{"compound": "ε-Cu3Sn", "space_group": "Pmmn, orthorhombic", "system": "sheared by +3% between the [010] and [100] axes", "method": "MACE-MPA-0 (machine-learned potential)", "lowest q = 0 optical phonon frequency ν_opt (minus sign if imaginary) [cm^-1]": 82.15}
{"compound": "BiGaO3", "space_group": "Cm, monoclinic", "method": "GGA-PBEsol", "lowest q = 0 optical phonon frequency ν_opt (minus sign if imaginary) [cm^-1]": 73.22, "⟨ε_∞⟩": 5.697, "static refractive index n(0) averaged over directions": 2.387}